First-principles data

Within DFT (PBEsol), ordered Na0.5Li0.5TaO3 (R32) is found to have a ΔH_mix relative to LiTaO3 (R-3c) and NaTaO3 (R-3c) of 18.61 meV/atom.

Within r2SCAN meta-GGA, ordered Na0.25Li0.75TaO3 (R32) (remark: doubtful: the cell and its end members may not have kept one structure) is found to have a ΔH_mix relative to LiTaO3 (R-3c) and NaTaO3 (R-3c) of 11.61 meV/atom.